Calculations on Mn at the Mg position (Mn_Mg) in MgYIn [P31m] (1 out of 9) with SOGGA yield a density of electronic states g(E) within roughly 0.4 eV on either side of the Fermi level of 0.434 states/eV per atom, a near-EF spin polarization of -21.84 %, a total spin magnetic moment of the cell of 4.569 μB and a maximum spin magnetic moment on a single atom of 3.758 μB.
Calculations on calcium scandate (CaSc₂O₄) [Cmcm] with DFT (PBEsol) yield an electron effective mass of 0.85 m_e.
Calculations on Cl at the O position (Cl_O) (2-fold site) in nickel pyrovanadate (Ni₂V₂O₇) [C2/m] (1 out of 21) with r2SCAN+rVV10 yield a total spin magnetic moment of the cell of 13 μB and a maximum spin magnetic moment on a single atom of 1.671 μB.
Calculations on the neutral O vacancy (V_O) (6-fold site) in Ba₃Er₂O₅Cl₂ [I4/mmm] (24-atom supercell, elemental reference states) with DFT (PBEsol) yield an E_form of 6.00 eV.
Calculations on Ge at the Bi position (Ge_Bi) (8-fold site) in RuBi₂O₆ [C2/m] (1 out of 8) with r2SCAN meta-GGA yield a density of electronic states g(E) within roughly 0.4 eV on either side of the Fermi level of 0.306 states/eV per atom.
With r2SCAN meta-GGA, we obtain for the CaZrP (001) surface [P4/nmm] (7.7 Å thick film) (remark: doubtful) a vacuum work function of 1.98 eV.
With DFT (PBEsol), we obtain for TiAu₃Zn₂ [P4/mmm] a compression modulus of 144 GPa.
Calculations on CsRbRuCl4Br2 [I-4m2] with DFT (PBEsol) yield a density of electronic states g(E) within roughly 0.4 eV on either side of the Fermi level of 0.454 states/eV per atom, a near-EF spin polarization of -88.23 %, an isotropic shear modulus μ (Hill approximation) of 6.53 GPa, a polycrystalline Young's modulus (Hill) of 16.73 GPa, a max. Γ phonon freq. (computed cell) of 321.1 cm^-1 and a maximum spin magnetic moment on a single atom of 1.303 μB.